DFT results

•Ga≡As3 defect near the Al2O3/In0.5Ga0.5As(110) interface, 1.2 Å into the In0.5Ga0.5As from interface 1, the upper (110) face of In0.5Ga0.5As against Al2O3, total charge +1, reaction: Ga-H + H in a bond of the channel → bare Ga + H2; r2SCAN + harmonic transition-state theory (remark: one path at one site in one model; the bonds that change differ from those named; only H's modes are counted; no tunnelling; not checked against measurements); kinetic isotope effect on the reverse rate, hydrogen over deuterium (at 125 °C) 3.2; kinetic isotope effect on the reverse rate, hydrogen over deuterium (at 400 °C) 2.4